Calculated properties

LAK on r²SCAN geometries gives InP (F-43m) with Ga replacing 1.56% of the In atoms (3.1×10²⁰ cm⁻³) (periodically arranged neutral impurities, cell dimensions from r2SCAN+rVV10 for the undoped crystal, no spin-orbit interaction) (remark: not checked against measurements) a number of free charge carriers in the host bands per impurity atom of 0.00.
LAK on r²SCAN geometries gives AlN:S (P63mc, [S] = 1.3×10²¹ cm⁻³, 2.78% of N sites) (q = 0 dopants in a periodic supercell, undoped-host r2SCAN lattice parameters, site symmetry Cs, scalar-relativistic) (remark: not checked against measurements; one dopant per cell can't show mixed charge states) a number of free charge carriers in the host bands per impurity atom of 0.00.
HSE06 on r²SCAN+rVV10 geometries predicts that substitutionally doped 2H-MoS2 (P63/mmc, Se on S, site fraction 6.25%, N_Se = 2.3×10²¹ cm⁻³) (ordered uncharged dopants in a bulk layered crystal, r2SCAN+rVV10-optimized lattice of the undoped material, spin-orbit effects ignored) (remark: not checked against measurements) has a number of free charge carriers in the host bands per impurity atom of 0.00, a calculated forbidden energy gap of the dopant-free host of 1.489 eV and a calculated gap between occupied and unoccupied bands of the doped supercell at the sampled k-points of 1.446 eV.
LAK on r²SCAN geometries predicts that the P-4m2 phase of GaAlAs2 with oxygen substituted for 3.12% of its arsenic atoms (6.8×10²⁰ dopants per cm³) (ordered alloy, neutral dopants (periodic supercell), pristine r2SCAN lattice, site symmetry Cs, spin-orbit coupling excluded) (remark: not checked against measurements; another form is close in energy, and other methods may prefer it; one dopant per cell can't show mixed charge states) has a number of free charge carriers in the host bands per impurity atom of 0.00.
HSE06 on r²SCAN geometries gives W_Mg-doped MgZnO2 (Pmc21) at 6.25% site fraction, 1.3×10²¹ W/cm³ (ordered alloy, neutral dopants (periodic supercell), pristine r2SCAN lattice, site symmetry Cs, spin-orbit coupling excluded) (remark: not checked against measurements; another form is close in energy, and other methods may prefer it; one dopant per cell can't show mixed charge states) a number of free charge carriers in the host bands per impurity atom of 0.00.
LAK on r²SCAN geometries predicts that GaN (P63mc) with B on 1.39% of the Ga sites (6.1×10²⁰ cm⁻³) (periodic array of neutral dopants, at the undoped r2SCAN lattice, no spin-orbit coupling) (remark: not checked against measurements) has a number of free charge carriers in the host bands per impurity atom of 0.00.
LAK on r²SCAN geometries predicts that tin-doped InAlP2 (P-4m2) with [Sn_Al] = 1.4×10²¹ cm⁻³ (12.5% of that sublattice) (neutral dopants arranged periodically in an ordered alloy, fixed undoped r2SCAN cell, without spin-orbit interaction) (remark: not checked against measurements; one dopant per cell can't show mixed charge states) has a number of free charge carriers in the host bands per impurity atom of 0.00.
LAK on r²SCAN geometries gives InP (F-43m) with Ga replacing 3.12% of the In atoms (6.1×10²⁰ cm⁻³) (periodically arranged neutral impurities, cell dimensions from r2SCAN+rVV10 for the undoped crystal, no spin-orbit interaction) (remark: not checked against measurements) a number of free charge carriers in the host bands per impurity atom of 0.00.
LAK on r²SCAN geometries gives InP (F-43m) with Tl replacing 3.12% of the In atoms (6.1×10²⁰ cm⁻³) (periodically arranged neutral impurities, cell dimensions from r2SCAN+rVV10 for the undoped crystal, no spin-orbit interaction) (remark: not checked against measurements) a number of free charge carriers in the host bands per impurity atom of 0.00.
LAK on r²SCAN geometries predicts that rutile GeO2 (P42/mnm) with Hf on 6.25% of the Ge sites (2.2×10²¹ cm⁻³) (periodic array of neutral dopants, at the undoped r2SCAN lattice, no spin-orbit coupling) (remark: not checked against measurements) has a number of free charge carriers in the host bands per impurity atom of 0.00.
LAK on r²SCAN+rVV10 geometries predicts that 2H-MoS2 (P63/mmc) with a substitutional Se_S density of 7.7×10²⁰ cm⁻³ (2.08% of the S sublattice) (ordered uncharged dopants in a bulk layered crystal, r2SCAN+rVV10-optimized lattice of the undoped material, spin-orbit effects ignored) (remark: not checked against measurements) has a number of free charge carriers in the host bands per impurity atom of 0.00.
LAK on r²SCAN geometries predicts that 3C-SiC (F-43m) with Tl on 1.56% of the C sites (7.6×10²⁰ cm⁻³) (periodic array of neutral dopants, at the undoped r2SCAN lattice, no spin-orbit coupling) (remark: not checked against measurements; one dopant per cell can't show mixed charge states) has a number of free charge carriers in the host bands per impurity atom of 0.00.